First-principles data

As4Te3 [R-3m] by r²SCAN+rVV10 → states at the Fermi level per eV per atom of its element (As 4s) 0.005, states at the Fermi level per eV per atom of its element (As 4p) 0.053, states at the Fermi level per eV per atom of its element (Te 5s) 0.006, states at the Fermi level per eV per atom of its element (Te 5p) 0.030
Ba3Mg9Ag2 [Immm] by r²SCAN → states at the Fermi level per eV per atom of its element (Ba 5d) 1.20, states at the Fermi level per eV per atom of its element (Ag 4d) 0.025
CaYPt2Ga2 [P-3m1] by r²SCAN → states at the Fermi level per eV per atom of its element (Ca 3d) 0.32, states at the Fermi level per eV per atom of its element (Y 4d) 0.52, states at the Fermi level per eV per atom of its element (Pt 5d) 0.25, states at the Fermi level per eV per atom of its element (Ga 4s) 0.041, states at the Fermi level per eV per atom of its element (Ga 4p) 0.79
Mg4Sn5 [I4/mmm] by r²SCAN → states at the Fermi level per eV per atom of its element (Sn 5s) 0.074, states at the Fermi level per eV per atom of its element (Sn 5p) 0.52
Co4GeAs3 [Pm] by r²SCAN → states at the Fermi level per eV per atom of its element (Co 3d) 0.53, states at the Fermi level per eV per atom of its element (Ge 4s) 0.027, states at the Fermi level per eV per atom of its element (Ge 4p) 0.10, states at the Fermi level per eV per atom of its element (As 4s) 0.036, states at the Fermi level per eV per atom of its element (As 4p) 0.13
Zr4GaSnN2 [P-6m2] by r²SCAN → states at the Fermi level per eV per atom of its element (Zr 4d) 0.62, states at the Fermi level per eV per atom of its element (Ga 4s) 0.021, states at the Fermi level per eV per atom of its element (Ga 4p) 0.25, states at the Fermi level per eV per atom of its element (Sn 5s) 0.037, states at the Fermi level per eV per atom of its element (Sn 5p) 0.22, states at the Fermi level per eV per atom of its element (N 2p) 0.073
KTi5Se8 [C2/m] by r²SCAN → states at the Fermi level per eV per atom of its element (Ti 3d) 1.02, states at the Fermi level per eV per atom of its element (Se 4p) 0.065
Cs2AgInAt6 [Fm-3m] by r²SCAN+rVV10 → states at the Fermi level per eV per atom of its element (Ag 4d) 0.18, states at the Fermi level per eV per atom of its element (In 5s) 0.037, states at the Fermi level per eV per atom of its element (In 5p) 0.015, states at the Fermi level per eV per atom of its element (At 6p) 0.22
Sr6PtAu2 [Pnnm] by r²SCAN → states at the Fermi level per eV per atom of its element (Sr 4d) 0.33, states at the Fermi level per eV per atom of its element (Pt 5d) 0.031, states at the Fermi level per eV per atom of its element (Au 5d) 0.010
BaScOsO6 [P312] by r²SCAN → states at the Fermi level per eV per atom of its element (Ba 5d) 0.059, states at the Fermi level per eV per atom of its element (Sc 3d) 0.11, states at the Fermi level per eV per atom of its element (Os 5d) 1.37, states at the Fermi level per eV per atom of its element (O 2p) 0.23
Ba6Pt2HI3 [C2/m] by r²SCAN+rVV10 → states at the Fermi level per eV per atom of its element (Ba 5d) 1.01, states at the Fermi level per eV per atom of its element (Pt 5d) 0.053, states at the Fermi level per eV per atom of its element (H 1s) 0.014, states at the Fermi level per eV per atom of its element (I 5p) 0.087
Zr2Mo4Zn3C3 [C2/c] by r²SCAN → states at the Fermi level per eV per atom of its element (Zr 4d) 0.56, states at the Fermi level per eV per atom of its element (Mo 4d) 0.90, states at the Fermi level per eV per atom of its element (Zn 3d) 0.019, states at the Fermi level per eV per atom of its element (C 2p) 0.094
La3HfN4 [Cmmm] by r²SCAN → states at the Fermi level per eV per atom of its element (La 5d) 0.31, states at the Fermi level per eV per atom of its element (La 4f) 0.049, states at the Fermi level per eV per atom of its element (Hf 5d) 0.17, states at the Fermi level per eV per atom of its element (N 2p) 0.064
CaCo2Si2 [I4/mmm] by r²SCAN → states at the Fermi level per eV per atom of its element (Ca 3d) 0.22, states at the Fermi level per eV per atom of its element (Co 3d) 0.40, states at the Fermi level per eV per atom of its element (Si 3p) 0.19
Pt3Sn4 [R-3m] by r²SCAN → states at the Fermi level per eV per atom of its element (Pt 5d) 0.20, states at the Fermi level per eV per atom of its element (Sn 5s) 0.078, states at the Fermi level per eV per atom of its element (Sn 5p) 0.27
Sr3In8Ga3 [Immm] by r²SCAN → states at the Fermi level per eV per atom of its element (Sr 4d) 0.33, states at the Fermi level per eV per atom of its element (In 5s) 0.067, states at the Fermi level per eV per atom of its element (In 5p) 0.29, states at the Fermi level per eV per atom of its element (Ga 4s) 0.14, states at the Fermi level per eV per atom of its element (Ga 4p) 0.30
Ti3CS [Cmcm] by r²SCAN → states at the Fermi level per eV per atom of its element (Ti 3d) 0.62, states at the Fermi level per eV per atom of its element (C 2p) 0.071, states at the Fermi level per eV per atom of its element (S 3p) 0.065
PdPt3Au [C2/m] by r²SCAN → states at the Fermi level per eV per atom of its element (Pd 4d) 1.07, states at the Fermi level per eV per atom of its element (Pt 5d) 1.18, states at the Fermi level per eV per atom of its element (Au 5d) 0.28
HfRhAl [Pnma] by r²SCAN → states at the Fermi level per eV per atom of its element (Hf 5d) 0.52, states at the Fermi level per eV per atom of its element (Rh 4d) 0.27, states at the Fermi level per eV per atom of its element (Al 3p) 0.21
HfCoRu2C [P4/mmm] by r²SCAN → states at the Fermi level per eV per atom of its element (Hf 5d) 0.028, states at the Fermi level per eV per atom of its element (Co 3d) 0.59, states at the Fermi level per eV per atom of its element (Ru 4d) 0.26, states at the Fermi level per eV per atom of its element (C 2p) 0.072
Ti3TaN4 [Pm-3m] by r²SCAN → states at the Fermi level per eV per atom of its element (Ti 3d) 0.79, states at the Fermi level per eV per atom of its element (Ta 5d) 0.47, states at the Fermi level per eV per atom of its element (N 2p) 0.11
Ti4WPd3 [P4/mmm] by r²SCAN → states at the Fermi level per eV per atom of its element (Ti 3d) 1.01, states at the Fermi level per eV per atom of its element (W 5d) 0.65, states at the Fermi level per eV per atom of its element (Pd 4d) 0.29
Zr2Zn3In [Fmmm] by r²SCAN → states at the Fermi level per eV per atom of its element (Zr 4d) 1.07, states at the Fermi level per eV per atom of its element (Zn 3d) 0.014, states at the Fermi level per eV per atom of its element (In 5s) 0.005, states at the Fermi level per eV per atom of its element (In 5p) 0.13
ScCrMn [I212121] by r²SCAN → states at the Fermi level per eV per atom of its element (Sc 3d) 0.57, states at the Fermi level per eV per atom of its element (Cr 3d) 0.22, states at the Fermi level per eV per atom of its element (Mn 3d) 0.23
SmRh4B4 [P42/nmc] by r²SCAN → states at the Fermi level per eV per atom of its element (Sm 5d) 0.58, states at the Fermi level per eV per atom of its element (Rh 4d) 0.59, states at the Fermi level per eV per atom of its element (B 2p) 0.29
WNi4Pt5 [P4/mmm] by r²SCAN → states at the Fermi level per eV per atom of its element (W 5d) 0.80, states at the Fermi level per eV per atom of its element (Ni 3d) 1.27, states at the Fermi level per eV per atom of its element (Pt 5d) 0.53
Ca2Zn3Ga4Si [P-4m2] by r²SCAN → states at the Fermi level per eV per atom of its element (Ca 3d) 0.22, states at the Fermi level per eV per atom of its element (Zn 3d) 0.009, states at the Fermi level per eV per atom of its element (Ga 4s) 0.027, states at the Fermi level per eV per atom of its element (Ga 4p) 0.23, states at the Fermi level per eV per atom of its element (Si 3p) 0.15
CaRh4Bi12 [Im-3] by r²SCAN+rVV10 → states at the Fermi level per eV per atom of its element (Ca 3d) 0.16, states at the Fermi level per eV per atom of its element (Rh 4d) 0.55, states at the Fermi level per eV per atom of its element (Bi 6s) 0.063, states at the Fermi level per eV per atom of its element (Bi 6p) 0.27
Fe5ZnGa2 [I4/mmm] by r²SCAN → states at the Fermi level per eV per atom of its element (Fe 3d) 0.49, states at the Fermi level per eV per atom of its element (Zn 3d) 0.011, states at the Fermi level per eV per atom of its element (Ga 4s) 0.028, states at the Fermi level per eV per atom of its element (Ga 4p) 0.27
Mg3Ni2Ag [P4/mmm] by r²SCAN → states at the Fermi level per eV per atom of its element (Ni 3d) 0.36, states at the Fermi level per eV per atom of its element (Ag 4d) 0.029
PtCrO4 [I41md] by r²SCAN → states at the Fermi level per eV per atom of its element (Pt 5d) 0.27, states at the Fermi level per eV per atom of its element (Cr 3d) 0.61, states at the Fermi level per eV per atom of its element (O 2p) 0.23
HfZrTiNi2Pd2As4 [Pm] by r²SCAN → states at the Fermi level per eV per atom of its element (As 4p) 0.056